1. orthorhombic Sc2S2Se (Immm, no. 71): LDA effective mass of electrons 0.39 m₀
2. ZrSn2S2Se4 (P3m1): r²SCAN effective mass of electrons 0.49 m₀
3. monoclinic ZnCd5TeS3Se2 (Cm, no. 8): r²SCAN effective mass of electrons 0.12 m₀
4. Ga7NP6 (I-4m2): PBEsol effective mass of electrons 0.14 m₀
5. orthorhombic Al2CaSe3S (Ccc2, no. 37): LDA effective mass of electrons 0.22 m₀
6. Sr2Zn2OSe2F2 (I4/mmm): TASK effective mass of electrons 0.37 m₀
7. rhombohedral SnLa2CaO6 (R3, no. 146): r²SCAN effective mass of electrons 0.70 m₀
8. Fr2BaSrF6 (Fm-3m): PBEsol effective mass of electrons 0.41 m₀
9. tetragonal SiGe13 (I-4m2, no. 119): HSE06 effective mass of electrons 0.14 m₀
10. SiCN2 (Pmn21): AM05 effective mass of electrons 0.62 m₀
11. trigonal Ca2BaBr6 (P-31m, no. 162): TPSS effective mass of electrons 0.36 m₀
12. trigonal CaLi2Se2 (P-3m1, no. 164): r²SCAN effective mass of electrons 0.64 m₀
13. rhombohedral NbS2H (R3m, no. 160): r2SCAN+D3(BJ) effective mass of electrons 0.72 m₀
14. triclinic Zn2GaSbSO5 (P1, no. 1): PBEsol effective mass of electrons 0.16 m₀
15. BeZn4S5 (I-4m2): AM05 effective mass of electrons 0.21 m₀
16. monoclinic InYSi2O7 (C2, no. 5): mBJ effective mass of electrons 0.57 m₀
17. rhombohedral Na4KI5 (R-3m, no. 166): LDA effective mass of electrons 0.26 m₀
18. orthorhombic lanthanum orthoantimonate (Cmmm, no. 65): LMBJ effective mass of electrons 0.53 m₀
19. La4Se3SPo2 (Cm): PBEsol effective mass of electrons 0.60 m₀
20. Ca2MgTe3 (Cmcm): PBEsol (remark: doubtful) effective mass of electrons 0.54 m₀
21. tetragonal Y2Sc3N5 (I4/mmm, no. 139): MGGAC (remark: doubtful) effective mass of electrons 0.25 m₀
22. ScNbO4 (I41/a): r²SCAN effective mass of electrons 1.84 m₀
23. Mg2CdZnSe2S2 (Amm2): OFR2 effective mass of electrons 0.19 m₀
24. cubic AgNaS (F-43m, no. 216): PBEsol+D3(BJ) effective mass of electrons 0.08 m₀